Computed values

DFT-PBEsol gives an anatase TiO2 supercell of 8 formula units with 1 V substituting for Ti and 1 N for O (most stable ordering identified (Cm), optimized at zero stress) (remark: not checked against measurements) a lowest optical phonon frequency at q = 0 (24-atom cell, no non-analytic correction) of 70 cm-1 and a Gamma-point frequency of the top optical branch (24-atom cell, nonanalytic term omitted) of 985 cm-1.